At the transition-state theory on r2SCAN+rVV10 level, the reaction O-H* + Hf(MeCp)2Me2 → O-Hf(MeCp)Me2* + MeCpH (Hf(MeCp)2Me2 = dimethylbis(methylcyclopentadienyl)hafnium) at a full inhibitor layer of acetylacetone (enol) (bound by Hacac + OH* → C5H7O2* + H2O; 3.3 per nm²) on a-HfO2 with an OH site density of 6.7 sites/nm² (lateral cell area 1.19 nm², under 10 Pa of gas) (remark: not checked against measurements; from a constrained structure, not a true saddle; one patch of a glass that a learned potential made; the final products' energy is unknown; with estimated vibrations) shows a log10 of net reaction events per site per second at 150 °C, disregarding competing reactions of -51.9, a log10 of net reaction events per site per second at 250 °C, disregarding competing reactions of -42.5 and a log10 of net reaction events per site per second at 350 °C, disregarding competing reactions of -36.1. At the transition-state theory on optB88-vdW//r2SCAN+rVV10 level, MoO2Cl2 adsorbed on a full inhibitor layer of (dimethylamino)trimethylsilane (bound by SiMe3(NMe2) → SiC5H14N* + ½ H2; 2.0 per nm²), less one molecule per cell, on bare W2N(001) (tetragonal, β-Mo2N-type) (lateral cell area 1.46 nm², under 10 Pa of gas) (remark: not checked against measurements; a better pose may have been missed; its electronic state is in doubt; the slab has a lower form; with estimated vibrations) shows a log10 of the equilibrium site occupancy (fraction of sites) by the intact molecule at 400 °C, neglecting reactions of 0.0. At the transition-state theory on optB88-vdW//r2SCAN+rVV10 level, the reaction AlEt3 → AlEt2* + Et* (AlEt3 = triethylaluminium) at a full inhibitor layer of aniline (bound by aniline → C6H6N* + ½ H2; 2.7 per nm²), less one molecule per cell, on W(110) (clean surface) (lateral cell area 1.48 nm², under 10 Pa of gas) (remark: not checked against measurements; with estimated vibrations) shows a kB T² d ln k/dT for the reaction from the adsorbed state at 250 °C of 0.38 eV, a log10[k(250 °C)/s⁻¹] for the adsorbed precursor state reacting of 9.4, a log kb (base 10, backward reaction, s⁻¹) at 250 °C of 7.5 and a log10 of the forward rate per site in s⁻¹ at 250 °C, ignoring the reverse reaction of 4.3. According to r2SCAN+rVV10, RuO4 adsorbed on Cu(111) (clean surface) (surface cell area 0.88 nm²) has a minimum Ru(molecule)–Cu(surface) distance of 2.66 Å. At the transition-state theory on rev-vdW-DF2//r2SCAN+rVV10 level, the reaction Hf(NMe2)4 → HfC6H18N3* + C2H6N* (Hf(NMe2)4 = tetrakis(dimethylamido)hafnium) at a full inhibitor layer of aniline (bound by aniline → C6H6N* + ½ H2; 3.9 per nm²) on 0.50 ML O/Mo(110) in the (2×1) phase (3-fold hollow sites) (lateral cell area 1.82 nm², under 10 Pa of gas) (remark: not checked against measurements; from a constrained structure, not a true saddle; the final products' energy is unknown; the inhibitors move aside, over an unknown barrier; with estimated vibrations) shows a log10 of net reaction events per site per second at 150 °C, disregarding competing reactions of -56.4, a log10 of net reaction events per site per second at 250 °C, disregarding competing reactions of -47.0 and a log10 of net reaction events per site per second at 350 °C, disregarding competing reactions of -40.7. At the transition-state theory on ωB97M-V//r2SCAN+rVV10 level, the reaction O-H* + Ir(MeCp)(chd) → O-Ir(chd)* + MeCpH (Ir(MeCp)(chd) = (1,3-cyclohexadiene)(methylcyclopentadienyl)iridium) on methylated amorphous SiO2 (a model of SiOCH), with 2.8 Si-CH3 and 1.4 OH per nm² (1.45 nm² cell, gas at 10 Pa) (remark: r2SCAN+rVV10 missed its lab check on sticking probabilities; one patch of a glass that a learned potential made; the slab may have a lower form) shows a kB T² d ln k/dT for the reaction from the adsorbed state at 250 °C of 1.76 eV, a log10[k(250 °C)/s⁻¹] for the adsorbed precursor state reacting of -4.2, a log kb (base 10, backward reaction, s⁻¹) at 250 °C of 6.8 and a log10 of the reaction probability at 250 °C of -15.0. At the transition-state theory on HSE06-D3(BJ)//r2SCAN+rVV10 level, the reaction [C4H9S]* + Ru(EtCp)2 → EtCp* + [C4H9S]Ru(EtCp) (Ru(EtCp)2 = bis(ethylcyclopentadienyl)ruthenium) at a full inhibitor layer of butanethiol (bound by BuSH + OH* → C4H9S* + H2O; 5.8 per nm²), less one molecule per cell, on hexagonal La2O3(0001) surface with a hydroxyl density of 10.0 OH/nm² (lateral cell area 1.20 nm², under 10 Pa of gas) (remark: not checked against measurements; from a constrained structure, not a true saddle; other bonds change too; the final products' energy is unknown; the slab has a lower form; the surface has many forms, and lower ones may exist; with estimated vibrations) shows a log10 of net reaction events per site per second at 150 °C, disregarding competing reactions of -68.4, a log10 of net reaction events per site per second at 250 °C, disregarding competing reactions of -55.7 and a log10 of net reaction events per site per second at 350 °C, disregarding competing reactions of -47.0. According to transition-state theory on r2SCAN+rVV10, tetrakis(dimethylamido)hafnium adsorbed on a full inhibitor layer of octylphosphonic acid (bound by OctPO3H2 + NH2* → PC8H18O3* + NH3; 4.3 per nm²) on amorphous Si3N4 with surface densities of 4.3 NH2 and 4.3 NH per nm² (lateral cell area 1.16 nm², under 10 Pa of gas) (remark: not checked against measurements; one patch of a glass that a learned potential made; the slab has a lower form; with estimated vibrations) has a log10 of the equilibrium site occupancy (fraction of sites) by the intact molecule at 250 °C, neglecting reactions of -10.1.